DFT results

indium gallium aluminum arsenide (InGa3Al4As8) in R3m, no. 160 by DFT (r2SCAN) -> volumetric mass density 4.556 g/cm^3, mean nearest-neighbour distance 2.463 angstrom, a 4.049 angstrom, c 79.44 angstrom, avg. NN distance at the As site (4 neighbors) 2.481 angstrom
Sn2Pb2SeTe3 in R3m, no. 160 by r2SCAN+rVV10 -> volumetric mass density 7.312 g/cm^3, mean nearest-neighbour distance 3.124 angstrom, a 4.471 angstrom, c 43.82 angstrom, avg. NN distance at the Pb site (6 neighbors) 3.198 angstrom
Al3GaP2As2 in Pmm2, no. 25 by DFT (r2SCAN) -> volumetric mass density 3.483 g/cm^3, mean nearest-neighbour distance 2.404 angstrom, a 3.939 angstrom, cell length b 3.940 angstrom, c 11.13 angstrom, avg. NN distance at the Ga site (4 neighbors) 2.413 angstrom
zinc telluride in R3m, no. 160 by DFT (PBEsol) -> volumetric mass density 5.743 g/cm^3, mean nearest-neighbour distance 2.625 angstrom, a 4.286 angstrom, c 63.14 angstrom, avg. NN distance at the Te site (4 neighbors) 2.627 angstrom [experiment: ZnTe (sphalerite, F-43m): density = 5645 kg/m³]
MgZr3Au2NiAl2 in Amm2, no. 38 by DFT (r2SCAN) -> volumetric mass density 8.200 g/cm^3, mean nearest-neighbour distance 2.638 angstrom, a 4.098 angstrom, cell length b 11.67 angstrom, c 6.813 angstrom, avg. NN distance at the Au site (9 neighbors) 2.825 angstrom
BaSrAuZn intermetallic in R3m, no. 160 by DFT (r2SCAN) -> volumetric mass density 5.404 g/cm^3, mean nearest-neighbour distance 3.009 angstrom, a 4.609 angstrom, c 24.41 angstrom, avg. NN distance at the Au site (3 neighbors) 2.661 angstrom
niobium germanide (NbGe) in P213, no. 198 by DFT (r2SCAN) -> volumetric mass density 8.115 g/cm^3, mean nearest-neighbour distance 2.602 angstrom, a 5.136 angstrom, avg. NN distance at the Nb site (13 neighbors) 2.939 angstrom
InAlN2 in R3m by DFT (r2SCAN) -> volumetric mass density 5.449 g/cm^3, mean nearest-neighbour distance 1.971 angstrom, a 3.302 angstrom, c 32.88 angstrom, avg. NN distance at the N site (4 neighbors) 2.037 angstrom
copper gallium telluride in R-3m, no. 166 by DFT (r2SCAN) -> volumetric mass density 7.142 g/cm^3, mean nearest-neighbour distance 2.800 angstrom, a 4.007 angstrom, c 19.49 angstrom, avg. NN distance at the Cu site (6 neighbors) 2.772 angstrom [experiment: CuGaTe2 (chalcopyrite, I-42d): density = 5.99 g/cm³]
HfZr2GeO8 in P2/m, no. 10 by hybrid DFT (HSE06) -> volumetric mass density 6.582 g/cm^3, mean nearest-neighbour distance 1.997 angstrom, a 4.727 angstrom, cell length b 3.163 angstrom, c 9.478 angstrom, conventional unit-cell parameter β 91.08 degrees
Cd2SnSiSb4 in I-4, no. 82 by DFT (r2SCAN) -> volumetric mass density 5.465 g/cm^3, mean nearest-neighbour distance 2.685 angstrom, a 6.453 angstrom, c 12.53 angstrom, avg. NN distance at the Sb site (4 neighbors) 2.771 angstrom
AgAlSiS4 in I-4 by DFT (r2SCAN) -> volumetric mass density 3.232 g/cm^3, mean nearest-neighbour distance 2.214 angstrom, a 5.575 angstrom, c 9.625 angstrom, avg. NN distance at the S site (3 neighbors) 2.318 angstrom
mercury sulfide in P63mc, no. 186 by DFT (r2SCAN) -> volumetric mass density 7.414 g/cm^3, mean nearest-neighbour distance 2.567 angstrom, a 4.193 angstrom, c 27.38 angstrom, avg. NN distance at the Hg site (4 neighbors) 2.567 angstrom [experiment: HgS (cinnabar, P3121): density = 8.1 g/cm³]
indium gallium aluminum nitride (In2GaAl2N5) in R3m, no. 160 by DFT (r2SCAN) -> volumetric mass density 5.574 g/cm^3, mean nearest-neighbour distance 1.946 angstrom, a 3.277 angstrom, c 40.69 angstrom, avg. NN distance at the N site (4 neighbors) 2.020 angstrom
manganese indium gallium carbide (Mn6InGaC2) in Fm-3m, no. 225 by DFT (r2SCAN) -> volumetric mass density 6.854 g/cm^3, mean nearest-neighbour distance 2.179 angstrom, a 8.050 angstrom, mean In–neighbor distance (12 nearest neighbors) 2.846 angstrom, mean Ga–neighbor distance (12 nearest neighbors) 2.846 angstrom
In2Al5As5Bi2 in R3m, no. 160 by DFT (r2SCAN) -> volumetric mass density 5.099 g/cm^3, mean nearest-neighbour distance 2.511 angstrom, a 4.237 angstrom, c 72.69 angstrom, avg. NN distance at the Bi site (4 neighbors) 2.718 angstrom
MgPtIn intermetallic in F-43m, no. 216 by DFT (r2SCAN) -> volumetric mass density 8.798 g/cm^3, mean nearest-neighbour distance 2.736 angstrom, a 6.319 angstrom, avg. NN distance at the Pt site (8 neighbors) 2.736 angstrom
Nb2Co intermetallic in Fmmm, no. 69 by DFT (PBEsol) -> volumetric mass density 9.013 g/cm^3, mean nearest-neighbour distance 2.534 angstrom, a 3.601 angstrom, cell length b 4.207 angstrom, c 11.91 angstrom, avg. NN distance at the Co site (12 neighbors) 2.687 angstrom
Mg2ScWSO5 in P1, no. 1 by DFT (r2SCAN) -> volumetric mass density 5.246 g/cm^3, mean nearest-neighbour distance 2.028 angstrom, a 5.255 angstrom, cell length b 5.418 angstrom, c 5.566 angstrom, mean O–neighbor distance (4 nearest neighbors) 2.145 angstrom
GaSbSSe2 in P3m1, no. 156 by r2SCAN+D3(BJ) -> volumetric mass density 5.420 g/cm^3, mean nearest-neighbour distance 2.636 angstrom, a 3.808 angstrom, c 9.308 angstrom, avg. NN distance at the Ga site (6 neighbors) 2.606 angstrom
WMo7 in Cmmm by DFT (r2SCAN) -> volumetric mass density 11.33 g/cm^3, mean nearest-neighbour distance 2.728 angstrom, a 6.313 angstrom, cell length b 8.908 angstrom, c 4.458 angstrom, avg. NN distance at the W site (8 neighbors) 2.731 angstrom
In5GaAs3Bi3 in P3m1, no. 156 by DFT (r2SCAN) -> volumetric mass density 6.401 g/cm^3, mean nearest-neighbour distance 2.706 angstrom, a 4.492 angstrom, c 22.20 angstrom, avg. NN distance at the Bi site (4 neighbors) 2.860 angstrom
Na4BaBi2 intermetallic in R-3m, no. 166 by hybrid DFT (HSE06) -> volumetric mass density 4.630 g/cm^3, mean nearest-neighbour distance 3.250 angstrom, a 5.385 angstrom, c 27.73 angstrom, avg. NN distance at the Bi site (10 neighbors) 3.455 angstrom
molybdenum titanium selenide (MoTiSe4) in P-6m2, no. 187 by r2SCAN+rVV10 -> volumetric mass density 5.940 g/cm^3, mean nearest-neighbour distance 2.544 angstrom, a 3.390 angstrom, c 12.91 angstrom, avg. NN distance at the Ti site (6 neighbors) 2.543 angstrom
LiMgZn3Al in R3m by DFT (r2SCAN) -> volumetric mass density 4.362 g/cm^3, mean nearest-neighbour distance 2.719 angstrom, mean Mg–neighbor distance (16 nearest neighbors) 3.056 angstrom, mean Li–neighbor distance (16 nearest neighbors) 3.055 angstrom
cesium iridium telluride (CsIrTe2) in P63/mmc, no. 194 by DFT (r2SCAN) -> volumetric mass density 7.787 g/cm^3, mean nearest-neighbour distance 2.969 angstrom, a 4.157 angstrom, c 16.54 angstrom, avg. NN distance at the Te site (3 neighbors) 2.712 angstrom
LaRh2B2O in I4/mmm, no. 139 by DFT (r2SCAN) -> volumetric mass density 8.348 g/cm^3, mean nearest-neighbour distance 1.952 angstrom, a 3.885 angstrom, c 10.07 angstrom, avg. NN distance at the O site (2 neighbors) 1.538 angstrom
InAl2GaAsSb3 in Pm, no. 6 by DFT (r2SCAN) -> volumetric mass density 4.871 g/cm^3, mean nearest-neighbour distance 2.592 angstrom, a 7.519 angstrom, cell length b 4.333 angstrom, c 7.530 angstrom, conventional unit-cell parameter β 109.4 degrees
potassium lithium iodide (KLiI2) in Cmcm, no. 63 by DFT (r2SCAN) -> volumetric mass density 3.293 g/cm^3, mean nearest-neighbour distance 2.958 angstrom, a 4.637 angstrom, cell length b 15.67 angstrom, c 8.327 angstrom, mean K–neighbor distance (6 nearest neighbors) 3.590 angstrom
magnesium hafnium indium nitride (MgHf4InN2) in P-6m2, no. 187 by DFT (r2SCAN) -> volumetric mass density 10.77 g/cm^3, mean nearest-neighbour distance 2.463 angstrom, a 3.234 angstrom, c 15.00 angstrom, avg. NN distance at the Hf site (3 neighbors) 2.240 angstrom
NaCuHgGeSSe3 in P1, no. 1 by DFT (r2SCAN) -> volumetric mass density 5.258 g/cm^3, mean nearest-neighbour distance 2.406 angstrom, a 5.851 angstrom, cell length b 5.910 angstrom, c 7.015 angstrom, avg. NN distance at the Ge site (4 neighbors) 2.356 angstrom
FeTaTeSe2 in Pm, no. 6 by r2SCAN+D3(BJ) (remark: not the ground state) -> volumetric mass density 7.331 g/cm^3, mean nearest-neighbour distance 2.519 angstrom, a 7.130 angstrom, cell length b 3.571 angstrom, c 9.788 angstrom, conventional unit-cell parameter β 108.3 degrees